Simulation summary

| crystal | space group | system | method | remark | result |
|---|---|---|---|---|---|
| hcp Ag | P63/mmc | (10-10) surface, 7.5 Å film | DFT (LDA) | doubtful | density of states within about 0.2 eV of the Fermi level 0.277 states/eV per atom |
| ordered PtGe₀.₅Si₀.₅ | No. 31 | (100) facet, t_film = 7.3 Å | PW91 | doubtful: it includes the strain energy of another functional's geometry | surface energy 1.31 J/m² |